Computed values

## OH-terminated α-cristobalite SiO2(101) with 4.9 OH nm⁻² as single silanols, reaction O-H* + SiH2Me2 → O-SiHMe2* + H2 (first ligand exchange), 1.63 nm² supercell
transition-state theory on HSE06-D3(BJ)//r2SCAN+rVV10 with a CCSD(T) cluster correction results
remark: r2SCAN+rVV10 missed its lab check on barriers
log10(r/s⁻¹) per free site from the gas at 1 Torr and 100 °C: -17.2
log10(r/s⁻¹) per free site from the gas at 1 Torr and 200 °C: -13.3
log10(r/s⁻¹) per free site from the gas at 1 Torr and 300 °C: -10.8
log10(r/s⁻¹) per free site from the gas at 1 Torr and 400 °C: -8.9
log10 surface reaction rate constant (s⁻¹, from the adsorbed state, 100 °C): -11.1
log10 surface reaction rate constant (s⁻¹, from the adsorbed state, 200 °C): -6.2